Calculated properties

Compound; Symmetry; Method; K_0 [GPa]
BeCo6Si12; C2/m; r²SCAN; 200